Simulation summary

Crystal & Case & Method & Remark & ΔE_B(Ta 4f7/2) relative to Ta bonded to 5 N in gas-phase PDMAT [eV] \\
\hline
bare monoclinic ZrO2(-111) & Ta atom (bonded to 5 N, and to O of the surface) of intact adsorbed Ta(NMe2)5, coverage 0.75 per nm² & HSE06 ΔSCF on r2SCAN+rVV10 geometries & not checked against measurements; partly dissociated, with a bond stretched by over 18%; less sure for a transition metal in a compound & 0.88 \\